DFT results

InNbTi2 in Fm-3m, no. 225 was studied in PET-OMAD-S (machine-learned potential), where its aggregate compressional wave velocity V_P equals 4.691 km s⁻¹, its polycrystalline transverse sound velocity equals 1.896 km s⁻¹ and its Debye temperature from elastic constants equals 246.6 K.